Simulation summary

BH2F(ads) → BHF(ads) + H(ads) on the Mo(110) surface by optB88-vdW//rev-vdW-DF2 (remark: the same calculation in rev-vdW-DF2 missed its lab check) → activation barrier relative to the adsorbed reactant 0.08 eV, saddle-point energy with respect to the gaseous reactant -1.86 eV
H2O(ads) → OH(ads) + H(ads) on the Ru(10-15) surface by optB88-vdW//rev-vdW-DF2 (remark: the same calculation in rev-vdW-DF2 missed its lab check) → activation barrier relative to the adsorbed reactant 0.55 eV, saddle-point energy with respect to the gaseous reactant -0.28 eV